PBEsol, at the ground state's structure gives α-strontium phosphate [R-3m] an estimated depth of Ce³⁺'s 5d level below the conduction band of 1.48 eV.

r2SCAN predicts that CeRhSb [Pnma] has a density of 8.95 g/cm³, an energy above competing phases of -34 meV/atom, a cohesive energy of 5.07 eV/atom and a states at Fermi level of 0.98 per eV per atom.

r²SCAN+rVV10 gives Zn2NBr [Pna21] a volume of 17.6 Å³/atom.

HSE06 predicts that cadmium metaarsenate (CdAs2O6) [P-31m] has a calculated band gap of 4.25 eV.